Simulation summary

rev-vdW-DF2//r²SCAN+rVV10 gives the reaction O-H* + Ru(EtCp)(dmpd) → O-Ru(EtCp)* + Hdmpd (Ru(EtCp)(dmpd) = (2,4-dimethylpentadienyl)(ethylcyclopentadienyl)ruthenium) at a full inhibitor layer of acetic acid (bound by AcOH + OH* → C2H3O2* + H2O; 0.7 per nm²) on methylated a-SiO₂ (SiOCH model) with 2.8 Si-CH₃ and 1.4 OH per nm² (1.45 nm² of surface per supercell) (remark: not checked against measurements; one patch of a glass that a learned potential made; the slab may have a lower form; the top may be a constrained point on the way into the layer) a shift of the transition-state energy by the inhibitor (inhibited less uninhibited surface, each at its best site) of 0.47 eV.
HSE06-D3(BJ)//r²SCAN+rVV10 gives the reaction Ru(tmm)(CO)3 → Ru(tmm)(CO)2* + CO (Ru(tmm)(CO)3 = tricarbonyl(trimethylenemethane)ruthenium) at a full inhibitor layer of (dimethylamino)trimethylsilane (bound by SiMe3(NMe2) + H* → SiC3H9* + C2H7N; 2.7 per nm²), less one molecule per cell, on amorphous MoO₃ with 4.1 OH/nm² (model of the native oxide on Mo) (1.46 nm² of surface per supercell) (remark: not checked against measurements; from a constrained structure, not a true saddle; one patch of a glass that a learned potential made) a shift of the transition-state energy by the inhibitor (inhibited less uninhibited surface, each at its best site) of 0.28 eV.
rev-vdW-DF2//r²SCAN+rVV10 gives the reaction Ru(tmm)(CO)3 → Ru(tmm)(CO)2* + CO* (Ru(tmm)(CO)3 = tricarbonyl(trimethylenemethane)ruthenium) at a full inhibitor layer of trichloro(propyl)silane (bound by Si(nPr)Cl3 → SiC3H7Cl2* + Cl*; 2.0 per nm²), less one molecule per cell, on bare Cu(111) (1.48 nm² cell) (remark: not checked against measurements; a higher saddle may lie on the way; the inhibitors move aside, over an unknown barrier) a shift of the transition-state energy by the inhibitor (inhibited less uninhibited surface, each at its best site) of -0.09 eV.
optB88-vdW//r²SCAN+rVV10 gives the reaction Ru(EtCp)2 → C14H17Ru* + H* (by C-H scission, on the surface's metal atoms; Ru(EtCp)2 = bis(ethylcyclopentadienyl)ruthenium) at a full inhibitor layer of (dimethylamino)trimethylsilane (bound by SiMe3(NMe2) + H* → SiC3H9* + C2H7N; 2.5 per nm²), less one molecule per cell, on disordered RuO2 layer on Ru(0001), with 3.8 OH per nm² (a model of ruthenium's native oxide) (1.57 nm² cell) (remark: not checked against measurements; from a constrained structure, not a true saddle; its electronic state is in doubt; one patch of a glass that a learned potential made) a shift of the transition-state energy by the inhibitor (inhibited less uninhibited surface, each at its best site) of 0.36 eV.